Computed values

## Ge2WO5 [P21]
r2SCAN results
crystallographic density D_x: 7.21 g/cm³
decomposition energy ΔE_d (compound minus competing phases): 82 meV atom⁻¹
E_coh: 5.51 eV atom⁻¹

## Ni2FeAlV2O8 [C2/m]
r²SCAN+U results
maximum atomic magnetic moment μ_max: 3.93 μ_B
μ_0M: 0.41 T
ferromagnetic stabilization energy relative to the lowest competing magnetic order: -83 meV per magnetic atom

## VCu2Zn [P4/mmm]
r2SCAN results
mean atomic volume: 12.5 Å^3/atom

## Mn2Al9 [Amm2]
r²SCAN+DMFT at 600 K with a fixed double counting, paramagnetic results
charge gap of the paramagnetic DMFT solution: 0.0 eV
effective mass enhancement from dynamical mean-field theory: 1.38
Sommerfeld constant per formula unit calculated within DMFT: 21.0 mJ/(mol K²)
max. local √⟨m_z²⟩ (DMFT): 2.02 μ_B
DMFT persistent local moment: 0.73 μ_B

## ZnRh2SiS6 [Imma]
r2SCAN results
magnetization M: 0.00 Bohr magnetons per atom

## Ba2La3Ti2Nb2O15 [P-3c1]
r2SCAN results
crystallographic density D_x: 6.26 g/cm³
decomposition energy ΔE_d (compound minus competing phases): 17 meV atom⁻¹
E_coh: 6.80 eV atom⁻¹
density of states at the Fermi energy: 0.16 per eV per atom

## CaCu3Re4O12 [Im-3]
r²SCAN+U results
mean atomic volume: 10.6 Å^3/atom

## Cu6B12O25 [C2]
r²SCAN+U results
modulus of rigidity (G): 115 GPa
E-modulus: 287 GPa

## Mg2Mn3Si [C2]
r2SCAN results
modulus of rigidity (G): 57 GPa
E-modulus: 132 GPa

## Ba2CuInS4 [P-4m2]
r2SCAN results
magnetization M: 0.00 Bohr magnetons per atom

## Bi2SbSe5 [C2/m]
r²SCAN+rVV10 results
formation enthalpy: -0.33 eV atom⁻¹

## InAl4N5 [I-4], (120) surface
r2SCAN results
ionization potential (IP): 5.57 eV